DFT results

| Crystal | Theory | Remark | Log10 of an upper bound on the high-pressure rate constant in s⁻¹ (200 °C) | Log10 of an upper bound on the high-pressure rate constant in s⁻¹ (300 °C) | Log10 of an upper bound on the high-pressure rate constant in s⁻¹ (400 °C) |
|---|---|---|---|---|---|
| the gas-phase reaction HfCl3(OMe) → HfCl3 + OMe | a collision-limit estimate on ωB97M-V//PBE0-D3(BJ) | not checked against measurements | -37.3 | -27.5 | -20.7 |
| gas-phase reaction CoCp(CO)(PEt3) → CoCp(CO) + PEt3 | a collision-limit estimate on CCSD(T)//PBE0-D3(BJ) | not checked against measurements; a large T1 diagnostic | -1.2 | 2.6 | 5.3 |